First-principles data

[r2SCAN+rVV10] wurtzite AlN with 12.5% Ca and 12.5% Ge on the cation sublattice, unstressed, disorder represented by a single Al36Ca6Ge6N48 quasirandom cell: mean Born effective charge of N, ⊥ c = -2.58 e, Z*_33(N), mean, with axis 3 along c = -2.68 e
[LAK on r2SCAN geometries] In2O3 in the amorphous state, O atom (bonded to 4 In; 2.17 Å from the defect) at an O vacancy holding two H (charge +2; as one H on metal and a hydroxyl; the missing O was bonded to 4 In; nearest metals In at 2.0 Å, In at 2.3 Å, In at 2.4 Å, In at 3.0 Å and In at 3.7 Å) (remark: such values missed their lab check; a learned potential made the glass): NQCC C_Q for ¹⁷O = -2.39 MHz
[r²SCAN] amorphous multicomponent oxide with In, Ga and Zn cations in a mole ratio of 5:1:6, Zn atom (bonded to 4 O; 3.05 Å from the defect) at interstitial H (charge -1; as H on metal; nearest metals Zn at 1.7 Å, Zn at 1.8 Å, Zn at 2.7 Å, Zn at 3.1 Å and Zn at 3.2 Å) (remark: such values missed their lab check; a learned potential made the glass; usually not the lowest form at this charge): C_Q(⁶⁷Zn) = -21.4 MHz, quadrupolar asymmetry = 0.83
[optB88-vdW//rev-vdW-DF2] surface reaction SiBr2CH3_ads → CH3_ads + SiBr2_ads on TaSi2(10-12), Si termination (remark: not checked against measurements): reaction energy E_rxn, non-interacting separate adsorbates = 0.15 eV